Calculated properties

MACE-MPA-0 (machine-learned potential) predicts that AlCuPdIr in F-43m has a K_0 of 192 GPa. r2SCAN predicts that NiRh2LaB in P4/mmm has a length of lattice vector a of 4.262 angstrom, a unit-cell parameter c of 4.080 angstrom, a density ρ of 9.279 g/cm^3, an average nearest-neighbor distance ⟨d_NN⟩ of 2.259 angstrom and an average distance from Ni to its 2 nearest neighbors of 2.040 angstrom.